Computed values

r²SCAN+D4 predicts that In6GaBi (P4/mmm) has an electronic density of states near the Fermi level (within about 0.4 eV) of 0.442 states/eV per atom. r2SCAN predicts that a neutral vacant gallium site (5-fold site) in LaRhGa6 (P4/mmm) (32-atom cell) has an electronic density of states near the Fermi level (within about 0.4 eV) of 0.354 states/eV per atom. HISS gives TiMo2Si2C5 (P3m1) an electronic density of states near the Fermi level (within about 0.4 eV) of 0.324 states/eV per atom. r2SCAN gives WSn3S4Se4 (R3m) an electronic density of states near the Fermi level (within about 0.4 eV) of 0.400 states/eV per atom. SOGGA gives ordered V3W0.5Mo0.5 (Amm2) an electronic density of states near the Fermi level (within about 0.4 eV) of 1.283 states/eV per atom. HSE06 gives MoAl4 (P1) an electronic density of states near the Fermi level (within about 0.4 eV) of 0.254 states/eV per atom. LDA predicts that a palladium-for-aluminum substitution in aluminum diboride (P6/mmm) (1 in 24) has an electronic density of states near the Fermi level (within about 0.4 eV) of 0.132 states/eV per atom. HSE12 gives a neutral Al vacancy (next to 12 Al) in CoCuAl4 (P3m1) (24-atom cell) an electronic density of states near the Fermi level (within about 0.4 eV) of 0.267 states/eV per atom, a spin polarisation near the Fermi level of -1.02 % and a maximum spin magnetic moment on a single atom of 1.891 Bohr magnetons. BEEF-vdW predicts that Ce substituting for W in W (Im-3m) (1 in 32) has an electronic density of states near the Fermi level (within about 0.4 eV) of 0.530 states/eV per atom. r²SCAN+rVV10 predicts that Hf3Co2Ni2Si5 (Pmm2) has an electronic density of states near the Fermi level (within about 0.4 eV) of 0.542 states/eV per atom. HSE06 predicts that an arsenic-for-silicon substitution in Sc3SiC (Pm-3m) (1 in 7) has an electronic density of states near the Fermi level (within about 0.4 eV) of 0.400 states/eV per atom. r2SCAN predicts that a neutral germanium-on-silicon antisite (site 7 of 7) in Ti3WGeSi7 (P2) (36-atom cell) has an electronic density of states near the Fermi level (within about 0.4 eV) of 0.290 states/eV per atom. MGGAC gives Ba2LaTi2O7 (I4/mmm) an electronic density of states near the Fermi level (within about 0.4 eV) of 0.301 states/eV per atom. rev-vdW-DF2 predicts that Nb4InC2P (P-6m2) has an electronic density of states near the Fermi level (within about 0.4 eV) of 0.413 states/eV per atom. r2SCAN predicts that BaPbUCoO6 (F-43m) (remark: doubtful) has an electronic density of states near the Fermi level (within about 0.4 eV) of 0.516 states/eV per atom and a spin polarisation near the Fermi level of -64.78 %. r2SCAN predicts that a neutral vacant magnesium site in Sr3MgAl8 (R3m) (48-atom cell) has an electronic density of states near the Fermi level (within about 0.4 eV) of 0.488 states/eV per atom. BEEF-vdW predicts that Y3Ga2SnGe (Cm) has an electronic density of states near the Fermi level (within about 0.4 eV) of 0.583 states/eV per atom. HSE06 gives Pd2AgZn (P4/mmm) an electronic density of states near the Fermi level (within about 0.4 eV) of 0.194 states/eV per atom, a Voigt–Reuss–Hill shear modulus of 45.10 GPa, an E_Hill of 121.2 GPa, an elastic stiffness c11 of 178.3 GPa, an elastic stiffness c12 of 90.11 GPa and an elastic stiffness c13 of 119.0 GPa. r²SCAN+rVV10 predicts that W3Mo3Cr2N8 (P3m1) has an electronic density of states near the Fermi level (within about 0.4 eV) of 0.487 states/eV per atom. r2SCAN gives a neutral vacant silicon site (site 2 of 3) in CoSi4 (P3121) (30-atom cell) (remark: doubtful: the average over energy may be far from the value at the Fermi level itself, and can even change the other way) an electronic density of states near the Fermi level (within about 0.4 eV) of 0.240 states/eV per atom. r2SCAN gives a lead-for-iron substitution (4-fold site) in cubic ferrosoferric oxide (4.17% Pb) an electronic density of states near the Fermi level (within about 0.4 eV) of 0.498 states/eV per atom, a spin polarisation near the Fermi level of -98.65 %, a net spin magnetisation per cell of 108 Bohr magnetons and a maximum spin magnetic moment on a single atom of 3.956 Bohr magnetons. r²SCAN+SOC predicts that a neutral H interstitial in NbCuAl (I4mm) (27-atom cell) has an electronic density of states near the Fermi level (within about 0.4 eV) of 0.364 states/eV per atom. r²SCAN+SOC gives a neutral Sb vacancy (4-fold site) in Ba2ScPd4Sb3 (P-4m2) (30-atom cell) an electronic density of states near the Fermi level (within about 0.4 eV) of 0.606 states/eV per atom. PBEsol gives MoPd12Au3 (P4/mmm) an electronic density of states near the Fermi level (within about 0.4 eV) of 1.091 states/eV per atom. optB88-vdW predicts that delta-tungsten mononitride has an electronic density of states near the Fermi level (within about 0.4 eV) of 0.527 states/eV per atom. r²SCAN+D3(BJ) gives a calcium-for-hafnium substitution in 1T-hafnium ditelluride (1 in 9) an electronic density of states near the Fermi level (within about 0.4 eV) of 0.259 states/eV per atom. r2SCAN gives Fe5Ni3B4 (Amm2) an electronic density of states near the Fermi level (within about 0.4 eV) of 0.569 states/eV per atom, a spin polarisation near the Fermi level of -36.56 % and a maximum spin magnetic moment on a single atom of 2.437 Bohr magnetons. LDA predicts that a bismuth-for-germanium substitution in Nb2Mn3Ge (P63/mmc) (25% Bi) has an electronic density of states near the Fermi level (within about 0.4 eV) of 1.183 states/eV per atom, a spin polarisation near the Fermi level of 37.96 %, a net spin magnetisation per cell of 10.5 Bohr magnetons and a maximum spin magnetic moment on a single atom of 1.012 Bohr magnetons. HSE06 predicts that a neutral oxygen interstitial in CrRu2Zn (P4/mmm) (32-atom cell) has an electronic density of states near the Fermi level (within about 0.4 eV) of 0.380 states/eV per atom. HSE12s predicts that Zr3AlC2 MAX phase (P63/mmc) has an electronic density of states near the Fermi level (within about 0.4 eV) of 0.227 states/eV per atom. PBEsol predicts that Sb substituting for Au in L12 AuCu3 (Pm-3m) (1 in 8) has an electronic density of states near the Fermi level (within about 0.4 eV) of 0.293 states/eV per atom. r²SCAN+SOC predicts that a neutral strontium-on-calcium antisite in SrCa2Zn2Si2 (R-3m) (28-atom cell) has an electronic density of states near the Fermi level (within about 0.4 eV) of 0.394 states/eV per atom.